Within DFT (r2SCAN), cubic CrSc16Mg7O32 [No. 215] is found to have a formation energy from the elements of -3.50 eV atom⁻¹. The (11-20) surface of MoGa2 [P6222] was studied in DFT (r2SCAN), where its γ_surf equals 1.43 J m⁻². triclinic Sc4Cs4AsP7S28 [No. 1] was studied in HSEsol, where its calculated band gap in the presence of spin-orbit coupling equals 2.97 eV, its ρ_calc equals 2.71 g/cm^3 and its E_compound − E_competing phases equals 5 meV per atom. Within r2SCAN+U, Mn24HfSi7O32F16 [Cm] is found to have a V/N of 12.2 Å3/atom. Within r2SCAN+rVV10, cubic NaAsF6 [No. 225] is found to have a formation energy from the elements of -2.60 eV atom⁻¹. rhombohedral Al16ScSb15O48 [No. 146] was studied in hybrid DFT (HSE06), where its calculated band gap in the presence of spin-orbit coupling equals 3.66 eV. A Va_{Sc} (q = 0) center in orthorhombic Sc3AsS2 [No. 71] (Sc-rich growth conditions) was studied in r2SCAN+rVV10, where its defect formation enthalpy ΔH_f equals 1.86 eV. Within an optimally tuned hybrid with spin-orbit coupling, clinopyroxene ZnCaGe2O6 is found to have a calculated band gap of 5.67 eV. A Va_{Se} center in cubic ordered Cd0.75Zn0.25Se [No. 215] was studied in the study of a defect in DD-RSH-CAM (with r2SCAN+rVV10's lattice and size correction), where its ΔE between deepest V_anion level and nearest band edge (DD-RSH-CAM) equals 0.94 eV and its DD-RSH-CAM donor ionization energy equals 0.94 eV. Within r2SCAN+rVV10, MgAl2Te4 [I-4] is found to have a ρ_calc of 4.33 g/cm^3, an E_compound − E_competing phases of -19 meV per atom and an atomisation energy per atom of 3.45 eV atom⁻¹. Within DFT (r2SCAN), orthorhombic Sn3Ti2 (0 2 1) [No. 64] is found to have a γ_surf of 1.15 J m⁻². Within r2SCAN+U, tetragonal NiMg6LiO8 [No. 139] is found to have a largest site-resolved magnetic moment of 1.02 Bohr magnetons, a magnetic polarization J of 0.08 T and an energy change from FM to the most stable non-FM ordering of 8.5 meV per magnetic atom. Within r2SCAN+rVV10, orthorhombic Sc2CaO4 (0 0 1) [No. 62] is found to have an ionization potential (IP) of 6.01 eV. monoclinic GaNa3S3 [No. 14] was studied in hybrid DFT (HSE06), where its calculated band gap equals 4.00 eV. Within r2SCAN+rVV10, Reuss's bound at 300 K, shandite Tl2Rh3S2 is found to have a r2SCAN Reuss-averaged bulk modulus at 300 K of 91.8 GPa. A Cl_{i} center in monoclinic ordered CuAlTe0.5S1.5 [No. 5] was studied in r2SCAN, against HSE06's band edges, where its donor transition level below the conduction band minimum equals 2.01 eV, its acceptor energy level E_A measured from the top of the valence band equals 0.96 eV and its deepest defect level measured from the nearest band edge equals 0.96 eV.